[r2SCAN+rVV10] a free-standing (001) film of 6 cation layers cut from polar orthorhombic (Pca21) ZrO2, polar axis c, at +3% biaxial strain, with 1 × (OH⁻ added on the positive face and H⁺ added on the negative face) per 28 Å² cell (remark: not checked against measurements): polar displacement at the film center normalized to the bulk value (along the bulk polar direction) = 129 %, mid-film cation–anion polar displacement (in-plane magnitude) = 0.017 angstrom, cation off-centring towards the positive face, measured relative to the anions at the film centre = 0.314 angstrom